Simulation summary

TlSrHoCl6 in P-31c | r²SCAN+rVV10 shifted to the HSE06 gap | ordinary index no at 589 nm (E ⊥ c) 1.78 | refractive index n in the crystallographic c direction at λ = 589 nm 1.76
CuAlGeTe4 in No. 82 | r²SCAN+rVV10 shifted to the HSE06 gap | ordinary index no at 589 nm (E ⊥ c) 3.55 | refractive index n in the crystallographic c direction at λ = 589 nm 3.31
BaSrReN3 in No. 194 | r²SCAN shifted to the HSE06 gap | ordinary index no at 589 nm (E ⊥ c) 2.33 | refractive index n in the crystallographic c direction at λ = 589 nm 2.25
Tm2S3 in Pnma | r²SCAN shifted to the HSE06 gap | refractive index along the a axis at 589 nm 2.90 | refractive index nb at 589 nm 2.87 | refractive index n in the crystallographic c direction at λ = 589 nm 3.00
YTeO3(NO3) in No. 64 | r²SCAN+rVV10 shifted to the HSE06 gap | refractive index along the a axis at 589 nm 1.83 | refractive index nb at 589 nm 1.86 | refractive index n in the crystallographic c direction at λ = 589 nm 1.93
CdIrF6 in R-3 | r²SCAN shifted to the HSE06 gap | ordinary index no at 589 nm (E ⊥ c) 1.74 | refractive index n in the crystallographic c direction at λ = 589 nm 2.00
ZrSnTe4 in No. 36 | r²SCAN+rVV10 shifted to the HSE06 gap | refractive index along the a axis at 589 nm 4.16 | refractive index nb at 589 nm 3.84 | refractive index n in the crystallographic c direction at λ = 589 nm 4.70
VO(H2PO4)2 in No. 130 | r²SCAN+U shifted to the HSE06 gap | ordinary index no at 589 nm (E ⊥ c) 1.64 | refractive index n in the crystallographic c direction at λ = 589 nm 1.76
SrTaAsO6 in No. 149 | r²SCAN shifted to the HSE06 gap | ordinary index no at 589 nm (E ⊥ c) 1.96 | refractive index n in the crystallographic c direction at λ = 589 nm 1.84
Ga2SnO4 in No. 40 | r²SCAN shifted to the HSE06 gap | refractive index along the a axis at 589 nm 2.00 | refractive index nb at 589 nm 1.97 | refractive index n in the crystallographic c direction at λ = 589 nm 2.05
GaTeI7 in No. 7 | r²SCAN+rVV10 shifted to the HSE06 gap | refractive index n for 589 nm light polarised almost normal to the a–b plane 2.67 | index of refraction at 5° to the a-axis for a wavelength of 589 nm 2.81 | refractive index nb at 589 nm 2.85
LiCo(CO3)(PO4) in No. 4 | r²SCAN+U shifted to the HSE06 gap | index of refraction at 20° to the a-axis for a wavelength of 589 nm 2.00 | refractive index nb at 589 nm 2.29 | refractive index at 589 nm at 17° to the c axis 2.36
BaSr2RhO6 in No. 14 | r²SCAN shifted to the HSE06 gap | index of refraction at 9° to the a-axis for a wavelength of 589 nm 3.22 | refractive index nb at 589 nm 3.11 | refractive index n for 589 nm light polarised almost normal to the a–b plane 3.75
CsRbKH3 in No. 11 | r²SCAN+rVV10 shifted to the HSE06 gap | refractive index at 589 nm at 47° to the c axis 1.69 | index of refraction at 36° to the a-axis for a wavelength of 589 nm 1.69 | refractive index nb at 589 nm 1.71
C16H14ClNO3S in P1 | r²SCAN+rVV10 shifted to the HSE06 gap | index of refraction at 28° to the a-axis for a wavelength of 589 nm 1.56 | principal refractive index at 589 nm (38° from b) 1.99 | refractive index at 589 nm at 33° to the c axis 2.35
Y2CoTiO6 in No. 14 | r²SCAN+U shifted to the HSE06 gap | refractive index at 589 nm at 19° to the c axis 2.17 | index of refraction at 15° to the a-axis for a wavelength of 589 nm 2.22 | refractive index nb at 589 nm 2.24
BaBi6O4(PO4)4 in No. 2 | r²SCAN shifted to the HSE06 gap+SOC | principal refractive index at 589 nm (30° from b) 2.07 | refractive index at 589 nm at 46° to the c axis 2.12 | refractive index at 589 nm at 49° to the c axis 2.14
K6MoP4 in No. 186 | r²SCAN+rVV10 shifted to the HSE06 gap | ordinary index no at 589 nm (E ⊥ c) 3.56 | refractive index n in the crystallographic c direction at λ = 589 nm 3.04
AlCl2F in No. 71 | r²SCAN+rVV10 shifted to the HSE06 gap | refractive index along the a axis at 589 nm 1.77 | refractive index nb at 589 nm 1.61 | refractive index n in the crystallographic c direction at λ = 589 nm 1.74
SrAgPuS3 in Cmcm | r²SCAN shifted to the HSE06 gap | refractive index along the a axis at 589 nm 2.73 | refractive index nb at 589 nm 2.44 | refractive index n in the crystallographic c direction at λ = 589 nm 2.57
C12H12N2O5SZn in No. 2 | r²SCAN+rVV10 shifted to the HSE06 gap | refractive index (589 nm, nearly ⊥ bc plane) 1.57 | principal refractive index at 589 nm (37° from b) 1.95 | refractive index at 589 nm at 12° to the c axis 2.12
CaFeOS in No. 186 | r²SCAN shifted to the HSE06 gap | ordinary index no at 589 nm (E ⊥ c) 2.36 | refractive index n in the crystallographic c direction at λ = 589 nm 2.10
Cr2RuSe4 in P-1 | r²SCAN shifted to the HSE06 gap | principal refractive index at 589 nm (6° from b) 3.57 | index of refraction at 26° to the a-axis for a wavelength of 589 nm 3.65 | refractive index at 589 nm at 29° to the c axis 4.03
Rb2LiPbBr5 in No. 36 | r²SCAN shifted to the HSE06 gap+SOC | refractive index along the a axis at 589 nm 1.97 | refractive index nb at 589 nm 1.98 | refractive index n in the crystallographic c direction at λ = 589 nm 1.91